DFT results

hydroxylated anatase TiO2 (001) facet with 4.7 singly coordinated OH groups per nm², surface Ti atom (bonded to 6 O; 1.5 Å below the adsorbate-free surface's top heavy atom) beside reacted SiH2I2 (split into H2ISi (on O) and I (on Ti)), surface coverage 0.78 nm⁻² by r²SCAN+rVV10 (remark: the real surface's full reconstruction is left out; other products may be lower) => minimum bond distance r_min(Ti–O) 1.72 Å, maximum Ti–O bond length 2.53 Å
amorphous Ta2O5 with 4.7 OH per nm², Ti atom (in C6H15O3Ti; bonded to 3 O, and to 3 O of the surface) of the adsorbed product of the step O-Ti(OiPr)3* + H2O → O-Ti(OH)(OiPr)2* + iPrOH (earlier: Ti(OiPr)4 binds at O-H and loses OiPr as iPrOH), coverage 0.79 per nm² by r²SCAN+rVV10 (remark: one small patch, and a learned potential made the glass; the surface is metastable, as it has a lower form; the product may have lower forms) => minimum bond distance r_min(Ti–O) 1.82 Å, maximum Ti–O bond length 1.83 Å, d_min(Ti_ads–O_surf) 2.10 Å, d_max(Ti–O_surf) 2.27 Å, z coordinate relative to the highest non-hydrogen atom of the slab without adsorbate -0.5 Å